weberite-type Gd3NbO7 in C2221, no. 20, under +4.5% shear between [010] and [100] by SevenNet-0+D3(BJ) (machine-learned potential) -> elastic strain energy 5.190 meV per atom, shear stress τ 2.675 GPa
ZrCrP in Pnma by r²SCAN+rVV10 -> electronic density of states near the Fermi level (within about 0.4 eV) 0.407 states/eV per atom, largest on-site spin moment 2.690 μB
tetragonal CdHgS4Zn2 in I-42m, no. 121 by MACE-MPA-0 (machine-learned potential) -> G_VRH 22.82 GPa, VRH Young's modulus 60.60 GPa, elastic tensor component C11 74.36 GPa, elastic tensor component C12 48.91 GPa, elastic tensor component C13 50.44 GPa, elastic tensor component C33 80.97 GPa
tetragonal GeNb7 in I4/mmm, no. 139, uniaxial [110] strain of -1.5% by PET-OMat-S (machine-learned potential) -> elastic strain energy 1.104 meV per atom, uniaxial stress (tension positive) -1.333 GPa